Calculated properties

diffusion of the interstitial F along the Σ9 (221)[1-10] symmetric tilt grain boundary in CsCl-type RuAl by DFT-r2SCAN (remark: not checked against measurements) => segregation energy of the defect from the RuAl lattice interior (negative = trapped at the boundary) -2.66 eV